Rh3Ru (110) surface (space group #123), 7.5 Å thick | DFT-PBEsol | electron work function: 5.2 eV
rhombohedral perovskite lanthanum aluminate, H_O, substituted fraction x = 1/24 | MACE-MPA-0 (machine-learned potential) | substitution energy: 4.7 eV
HfN4NbZr2 (110) surface (space group #123), 9.0 Å thick | HSE03 | DOS near EF (about ±0.2 eV): 0.272 states/eV per atom
Al5CoNiRu3 (110) surface (space group #99), 6.3 Å thick | DFT-HSE06 | calculated Eg: 0.0 eV